First-principles data

Q: What does r2SCAN meta-GGA give for Ba3SrTa2O9 [P-3m1] (-1.2% biaxial strain in the (10-10) plane) (remark: without LO-TO splitting)?
A: The top optical phonon is 848 cm⁻¹.

Q: What does AM05 give for Mg2ZnO3 [P4/nmm] (+3% uniaxial strain along [100])?
A: The volume is 9.7 Å³ per atom.

Task: estimate the DFT (PBEsol) result for NbTaY2Se8 [C2].
Answer: density of states within about 0.4 eV of the Fermi level 0.143 states/eV per atom, shear modulus (Hill average) 28.09 GPa, Young's modulus (Hill average) 74.09 GPa, Poisson's ratio (Hill average) 0.319, longitudinal speed of sound in a polycrystal 4.103 km/s and transverse speed of sound in a polycrystal 2.116 km/s

Q: What does PET-OMAD-S (machine-learned potential) give for NiAs-type CuSn (+3% shear deformation between [0001] and [11-20])?
A: The lowest optical phonon at the zone centre (negative if imaginary) is 109.4 cm⁻¹.

Q: What does TPSS give for Cu2CdMg [Fm-3m]?
A: The energy of formation is -0.03 eV per atom.

Q: What does DD-RSH-CAM give for InSc2YN4 [I4/mmm]?
A: The calculated band gap is 1.70 eV.

Q: What does DSH give for ZnLiNaO2 [P3m1]?
A: The calculated band gap is 4.90 eV.

Task: estimate the r2SCAN meta-GGA result for GaTi5 [Cmmm] (+3% strain along [001], no Poisson relaxation) (remark: without LO-TO splitting).
Answer: top optical phonon 253 cm⁻¹

Q: What does DFT-LDA give for Cd2Zn2S3Te [R3m] (-3% biaxial strain in the (0001) plane)?
A: The volume is 22.5 Å³ per atom.

Q: What does DFT (PBEsol) give for Ag5ZrSb [P4/mmm]?
A: The lowest optical phonon at the zone centre (negative if imaginary) is 60.66 cm⁻¹, the resistivity from phonons at 300 K (in the basal plane) is 31.43 μΩ cm, the resistivity from phonons at 300 K (along c) is 53.55 μΩ cm, the electron-phonon coupling constant λ is 0.599 and the electrons' mean free path at 300 K is 3.921 nm.

Q: What does rVV10 give for Bi2Li2O2SSe [P4mm]?
A: The elastic constant C33 is 84.95 GPa, the elastic constant C44 is 22.72 GPa, the Poisson's ratio (Hill average) is 0.294, the longitudinal speed of sound in a polycrystal is 3.973 km/s, the transverse speed of sound in a polycrystal is 2.145 km/s and the elastic Debye temperature is 273.6 K.

Task: estimate the DFT (PBEsol) result for CdPbBaO2Br2 [Cm].
Answer: lowest optical phonon at the zone centre (negative if imaginary) 55.08 cm⁻¹

Task: estimate the PET-OMAD-S (machine-learned potential) result for AlScYN3 [P3m1] (-0.8% axial strain in the [1-100] direction).
Answer: energy relative to the unstrained cell 0.665 meV/atom and uniaxial stress, positive in tension -2.394 GPa

Task: estimate the RS-DDH+SOC result for AgLi3Sr3BaAs4 [Cm].
Answer: calculated band gap 1.29 eV

Task: estimate the PET-OMat-S (machine-learned potential) result for CuNi2Y3 [P4/mmm].
Answer: bulk modulus 80 GPa

Task: estimate the r2SCAN meta-GGA result for MgLa2HfO6 [R-3].
Answer: energy of formation -3.71 eV per atom

Q: What does HSE06 hybrid DFT give for CaAg2 [C2/m]?
A: The calculated band gap is 0.00 eV.

Q: What does r2SCAN meta-GGA give for Sc6O [P-31m] (P = 2 GPa)?
A: The volume is 20.4 Å³ per atom.

Q: What does r2SCANh give for Li2CsP [R-3m]?
A: The calculated band gap is 1.51 eV.

Task: estimate the r2SCAN meta-GGA result for hafnium monosulfide [P63/mmc].
Answer: volume 17.0 Å³ per atom

Task: estimate the r2SCAN+D3(BJ) result for Sc4Se3SCl4 [Fmm2] ((001)-plane biaxial strain: -2%).
Answer: energy relative to the unstrained cell 8.486 meV/atom and mean in-plane stress, positive in tension -2.906 GPa

Q: What does HSE06 hybrid DFT give for Sn2ZrN4 [R3m]?
A: The calculated band gap is 2.01 eV.

Q: What does DFT (PBEsol) give for Ag2GeTe2S [Cmc21]?
A: The energy of formation is -0.06 eV per atom.

Q: What does DFT (PBEsol) give for SrGeP2 [I-42d] (remark: doubtful)?
A: The mean electronic relative permittivity is 10.95 and the long-wavelength refractive index (mean over directions) is 3.308.